First-principles data

We ran HSE06 on In<sub>Zn</sub>–N<sub>O</sub> in wurtzite zinc(II) oxide (No. 186) (charge +1, spin 1/2, about C1 symmetry, nucleus: Zn with 3 O at 1.95 to 1.99 Å and 1 N at 1.99 Å, 1.99 Å from the atom with the most spin) and found that its C<sub>Q</sub>(⁶⁷Zn) is -8.41 MHz, its nuclear quadrupole coupling asymmetry η is 0.80, its local spin population from Voronoi analysis is 0.024 electrons, its s-projected spin magnetization within the atom's PAW sphere is -0.003 electrons, its p-projected spin magnetization within the atom's PAW sphere is 0.004 electrons and its d-projected spin magnetization within the atom's PAW sphere is 0.024 electrons.